Computed values

DFT-PBEsol predicts that CoPt4Ni4 [I4/mmm] has an energy of formation of -0.03 eV/atom.
DFT-PBEsol predicts that Al2La2Pd [C2/m, no. 12] has an energy of formation of -0.58 eV/atom.